DFT results

At the r2SCAN+rVV10 level, Sc2GeTe4 (R-3m) (temperature: 300) shows a lattice thermal conductivity in its best direction at 300 K by the Boltzmann equation in r2SCAN of 2.56 W/(m K), a mean lattice thermal conductivity with one isotope of each element at 300 K by the Boltzmann equation in r2SCAN of 1.98 W/(m K), a share of the heat-carrying phonons' scattering that is by four-phonon collisions at 300 K by the Boltzmann equation in r2SCAN of 15.0 %, a free path beyond which half of the heat is carried at 300 K by the Boltzmann equation in r2SCAN of 23.3 nm, a lattice thermal conductivity along a at 300 K by the Boltzmann equation in r2SCAN of 2.56 W/(m K) and a lattice thermal conductivity along b at 300 K by the Boltzmann equation in r2SCAN of 2.56 W/(m K).

According to r²SCAN, Al2(CN2)3 (R-3c) has a lattice thermal conductivity in its best direction at 300 K by the Boltzmann equation in r2SCAN of 19.02 W/(m K).

According to r2SCAN+rVV10, Li5YS4 (Immm) has a lattice thermal conductivity in its best direction at 300 K by the Boltzmann equation in r2SCAN of 7.16 W/(m K).

According to r²SCAN, NiVO4 (C2/c) (temperature: 300) (remark: without scattering by spins) has a lattice thermal conductivity in its best direction at 300 K by the Boltzmann equation in r2SCAN of 15.18 W/(m K), a mean lattice thermal conductivity with one isotope of each element at 300 K by the Boltzmann equation in r2SCAN of 11.82 W/(m K), a lattice thermal conductivity along a at 300 K by the Boltzmann equation in r2SCAN of 14.12 W/(m K), a lattice thermal conductivity along b at 300 K by the Boltzmann equation in r2SCAN of 11.38 W/(m K) and a lattice thermal conductivity along c at 300 K by the Boltzmann equation in r2SCAN of 9.44 W/(m K).

At the r²SCAN level, ScGaO3 (C2/m) (temperature: 300) shows a lattice thermal conductivity in its best direction at 300 K by the Boltzmann equation in r2SCAN of 32.08 W/(m K), a mean lattice thermal conductivity with one isotope of each element at 300 K by the Boltzmann equation in r2SCAN of 22.17 W/(m K), a share of the heat-carrying phonons' scattering that is by four-phonon collisions at 300 K by the Boltzmann equation in r2SCAN of 3.7 %, a free path beyond which half of the heat is carried at 300 K by the Boltzmann equation in r2SCAN of 61.4 nm, a lattice thermal conductivity along a at 300 K by the Boltzmann equation in r2SCAN of 15.35 W/(m K) and a lattice thermal conductivity along b at 300 K by the Boltzmann equation in r2SCAN of 32.08 W/(m K).

According to r²SCAN, Pb3TiO5 (P21) has a lattice thermal conductivity in its best direction at 300 K by the Boltzmann equation in r2SCAN of 1.27 W/(m K).

At the r²SCAN level, BeSiSb2 (I-42d) shows a lattice thermal conductivity in its best direction at 300 K by the Boltzmann equation in r2SCAN of 82.36 W/(m K).

At the r²SCAN level, ZnBeO2 (I-42d) shows a lattice thermal conductivity in its best direction at 300 K by the Boltzmann equation in r2SCAN of 28.08 W/(m K).